Computed values

Task: estimate the DD-PBE0 on HSE06 geometries result for substitutional Cd on the Ge site in argutite (GeO2) (charge 0, spin 1, about D2h symmetry, nucleus: Ge with 6 O at 1.84 to 1.93 Å, 2.94 Å from the atom with the most spin, mean of 2 alike).
Answer: ⁷³Ge quadrupolar coupling constant -27.0 MHz and net spin within the atom's Voronoi cell -0.004 electrons